DFT results

Tm3S4 [Cmmm], (021) surface by r²SCAN+rVV10 -> surface energy 0.76 J/m²
Zr2Se2S [Fddd], (100) surface by DFT (r2SCAN) -> surface energy 0.51 J/m²
CoPd2Be15 [P3m1], (10-11) surface, spin-restricted by DFT (r2SCAN) -> surface energy 2.37 J/m²
ZrTc2Zn [Fm-3m], (210) surface by r²SCAN+rVV10 (remark: perhaps lowered by a distortion) -> surface energy 1.76 J/m²
CsSnBi [P-4m2], (100) surface by DFT (r2SCAN) -> surface energy 0.17 J/m²
Sn3W2O9 [P-1], (010) surface by DFT (r2SCAN) -> surface energy 0.25 J/m²
Ti2PoO6 [Pnma], (101) surface by DFT (r2SCAN) -> surface energy 0.85 J/m²
Y2RuB6 [Pbam], (210) surface by DFT (r2SCAN) -> surface energy 2.68 J/m²
YCuZn4 [P-6m2], (0001) surface by DFT-PBEsol -> surface energy 1.53 J/m²
ZnBeSeS [R3m], (11-20) surface by r²SCAN+rVV10 -> surface energy 0.67 J/m²
AlSnF5 [P21/c], (001) surface by DFT (r2SCAN) -> surface energy 0.19 J/m²
TlVCl6 [C2/c], (201) surface by r²SCAN+rVV10 (remark: may be polar) -> surface energy 0.26 J/m²